First-principles data

Task: estimate the r²SCAN result for SrMg (Cmmm) (remark: doubtful: the cell and its end members may not have kept one structure).
Answer: energy of mixing from Sr and Mg in the P63/mmc structure -53.00 meV/atom

Q: What does PBE+D3(BJ) give for SrMg3 (P63/mmc) (remark: doubtful: it includes the strain energy of another functional's geometry)?
A: The energy of mixing from Sr and Mg in the P63/mmc structure is -6.878 meV/atom.